Computed values

compound  case  functional  remark  result
a shorted capacitor of tetragonal (P4mm) PbTiO3 (001) between RuO2-ended SrRuO3(001) electrodes  17 cation planes thick, ending in PbO, at -1% biaxial strain, cubic perovskite SrRuO3 strained to fit the film, abrupt single-domain model  r2SCAN+rVV10  this method missed its lab check; sensitive to spin; carriers spilled into the film in r2SCAN+rVV10, so barriers and fields reflect a pinned band edge, not the interface; includes any change in the interface's bonding  change in electron Schottky barrier height on polarization reversal (P away from minus toward the electrode) 1.54 eV; change in electron Schottky barrier height on polarization reversal, scaled to a thick film (P away from minus toward the electrode) 2.01 eV; λ_eff of the electrode/film interface 0.088 Å
a shorted capacitor of polar (Pca21) Hf0.5Zr0.5O2 (001) between Ti-ended TiN(111) electrodes  8 cation planes thick, ordered alloy, rock-salt TiN strained to fit the film, abrupt single-domain model, polarization counted from cubic fluorite, with 1/2 O added for each outermost cation at its top interface, at the top electrode  r2SCAN+rVV10  this method missed its lab check; includes any change in the interface's bonding  change in electron Schottky barrier height on polarization reversal (P away from minus toward the electrode) 0.23 eV; change in electron Schottky barrier height on polarization reversal, scaled to a thick film (P away from minus toward the electrode) 0.25 eV; λ_eff of the electrode/film interface 0.020 Å
Ir(111)/Pca2_1-Hf₀.₅Zr₀.₅O₂(111)/Ir(111) junction in short circuit  monodomain ordered-alloy ferroelectric 6 cation layers thick, fcc Ir constrained to its in-plane lattice, abrupt interfaces, polarization with respect to Fm-3m fluorite  PBEsol on r2SCAN+rVV10 geometries  the same calculation in r2SCAN+rVV10 missed its lab check; includes any change in the interface's bonding  change in electron Schottky barrier height on polarization reversal (P away from minus toward the electrode) -0.13 eV
tetragonal BaTiO₃(001) thin film (space group P4mm) with vanadium (001) top and bottom electrodes shorted together  abrupt interfaces, bcc V metal strained to match a single-domain, TiO₂-terminated film of 17 cation planes  LDA on r2SCAN+rVV10 geometries  the same calculation in r2SCAN+rVV10 missed its lab check; the electrode is strained by up to 5.9%; carriers spilled into the film in r2SCAN+rVV10, so barriers and fields reflect a pinned band edge, not the interface; includes any change in the interface's bonding  change in electron Schottky barrier height on polarization reversal (P away from minus toward the electrode) 0.21 eV
a shorted capacitor of wurtzite Al0.67Sc0.33N (0001) between Al(111) electrodes  8 cation planes thick, ordered alloy with zigzag chains of the rarer cation, fcc Al strained to fit the film, abrupt single-domain model, with 1/3 F added for each outermost cation at its top interface, at the bottom electrode  PBEsol with a finer k-mesh on r2SCAN+rVV10 geometries  the same calculation in r2SCAN+rVV10 missed its lab check; an electrode reconstructed; includes any change in the interface's bonding  change in electron Schottky barrier height on polarization reversal (P away from minus toward the electrode) -0.20 eV
(001)-oriented polar orthorhombic Hf₀.₅Zr₀.₅O₂ (space group Pca2_1) between short-circuited (110)-oriented tungsten electrodes  8 cation planes thick, ordered alloy, bcc W strained to fit the film, abrupt single-domain model, polarization counted from cubic fluorite, with 1/2 N added for each outermost cation at its top interface, at the top electrode  LDA on r2SCAN+rVV10 geometries  the same calculation in r2SCAN+rVV10 missed its lab check; includes any change in the interface's bonding  change in electron Schottky barrier height on polarization reversal (P away from minus toward the electrode) -0.03 eV
a shorted capacitor of polar (Pca21) HfO2 (001) between SrO-ended SrVO3(001) electrodes  8 cation planes thick, cubic perovskite SrVO3 strained to fit the film, abrupt single-domain model, polarization counted from cubic fluorite  PBEsol on r2SCAN+rVV10 geometries  the same calculation in r2SCAN+rVV10 missed its lab check; the electrode is strained by up to 7.2%; sensitive to spin; includes any change in the interface's bonding  change in electron Schottky barrier height on polarization reversal (P away from minus toward the electrode) -0.44 eV
(111)-oriented polar orthorhombic Hf₀.₅Zr₀.₅O₂ (space group Pca2_1) between short-circuited (0001)-oriented ruthenium electrodes  6 cation planes thick, ordered alloy, hcp Ru strained to fit the film, abrupt single-domain model, polarization counted from cubic fluorite, with 1/2 O removed for each outermost cation at its top interface, at the top electrode  PBEsol with a finer k-mesh on r2SCAN+rVV10 geometries  the same calculation in r2SCAN+rVV10 missed its lab check; includes any change in the interface's bonding  change in electron Schottky barrier height on polarization reversal (P away from minus toward the electrode) 0.01 eV
(001)-oriented polar orthorhombic Hf₀.₅Zr₀.₅O₂ (space group Pca2_1) between short-circuited (110)-oriented molybdenum electrodes  8 cation planes thick, ordered alloy, bcc Mo strained to fit the film, abrupt single-domain model, polarization counted from cubic fluorite, with 1/2 F added for each outermost cation at its top interface, at the bottom electrode  PBEsol with a finer k-mesh on r2SCAN+rVV10 geometries  the same calculation in r2SCAN+rVV10 missed its lab check; includes any change in the interface's bonding  change in electron Schottky barrier height on polarization reversal (P away from minus toward the electrode) 0.13 eV
short-circuited Ru(0001)/wurtzite Al₀.₈₆Sc₀.₁₄N(0001)/Ru(0001) capacitor  8-cation-layer film, minority cations ordered in zigzag chains, hcp-Ru electrodes strained to the film lattice, monodomain model with sharp interfaces  PBEsol on r2SCAN+rVV10 geometries  the same calculation in r2SCAN+rVV10 missed its lab check; includes any change in the interface's bonding  change in electron Schottky barrier height on polarization reversal (P away from minus toward the electrode) -0.31 eV
a shorted capacitor of wurtzite Al0.67Sc0.33N (0001) between Pt(111) electrodes  8 cation planes thick, ordered alloy with zigzag chains of the rarer cation, fcc Pt strained to fit the film, abrupt single-domain model, with 1/3 N removed for each outermost cation at its top interface, at the top electrode  TASK on r2SCAN+rVV10 geometries  the same calculation in r2SCAN+rVV10 missed its lab check; includes any change in the interface's bonding  change in electron Schottky barrier height on polarization reversal (P away from minus toward the electrode) 1.45 eV
tetragonal PbTiO₃(001) thin film (space group P4mm) with platinum (001) top and bottom electrodes shorted together  17 cation planes thick, ending in TiO2, fcc Pt strained to fit the film, abrupt single-domain model, with Zr in place of all the outermost cations at its top interface, at the bottom electrode  TASK on r2SCAN+rVV10 geometries  the same calculation in r2SCAN+rVV10 missed its lab check; a band edge is near the Fermi level in r2SCAN+rVV10, so carriers may spill into the film; includes any change in the interface's bonding  change in electron Schottky barrier height on polarization reversal (P away from minus toward the electrode) 0.62 eV